Simulation summary

Q: What does r2SCAN give for MnCo3Ge2 [P-3m1]?
A: The modulus of elasticity in shear is 88 GPa and the Young's modulus E is 228 GPa.

Task: estimate the r2SCAN result for Cs2PdC2 [P-3m1].
Answer: modulus of elasticity in shear 12 GPa and Young's modulus E 33 GPa